First-principles data

| Compound | Theory | Remark | Result |
|---|---|---|---|
| single Pt adatom on a monolayer of Pt adopting the in-plane lattice of W(110) | r2SCAN+rVV10 | not checked against measurements; the added element's arrangement is assumed | hopping diffusion barrier in the easiest direction 0.406 eV |
| single Mo adatom on Cu(100) with Ag in a quarter of its top layer | RPBE | not checked against measurements; the adatom is metastable, as it's lower once it enters or rearranges the surface; the added element's arrangement is assumed | hopping diffusion barrier in the easiest direction 0.413 eV; barrier for exchange with a surface atom 0.398 eV |
| single Mo adatom on Ru(0001) with Sb in a quarter of its top layer | GGA-PBEsol | not checked against measurements; the added element's arrangement is assumed | hopping diffusion barrier in the easiest direction 1.238 eV; barrier for exchange with a surface atom 1.177 eV |
| single Ru adatom on Mo(110) with In in a quarter of its top layer | GGA-PBEsol | not checked against measurements; the added element's arrangement is assumed | hopping diffusion barrier in the easiest direction 1.569 eV; barrier for exchange with a surface atom 1.913 eV |
| single Pt adatom on a monolayer of Pt adopting the in-plane lattice of Ir(111) | GGA-PBEsol | not checked against measurements; the added element's arrangement is assumed | hopping diffusion barrier in the easiest direction 0.259 eV |
| single Rh adatom on Rh(111) with 25% of the surface-layer atoms replaced by Bi | RPBE | not checked against measurements; the added element's arrangement is assumed | hopping diffusion barrier in the easiest direction 0.529 eV; barrier for exchange with a surface atom 0.575 eV |
| a single Co adatom on Ni(111) under 1.5% of biaxial compression | RPBE | not checked against measurements | hopping diffusion barrier in the easiest direction 0.090 eV |
| a single Co adatom on one layer of pseudomorphic Ru on Ta(110) | GGA-PBEsol | not checked against measurements; it's partly embedded in the top layer; functionals disagree on its spin; the clean slab's structure differs between functionals; the added element's arrangement is assumed | hopping diffusion barrier in the easiest direction 0.583 eV |
| single Mo adatom on Co(0001) with W in a quarter of its top layer | RPBE | not checked against measurements; the added element's arrangement is assumed | hopping diffusion barrier in the easiest direction 0.553 eV |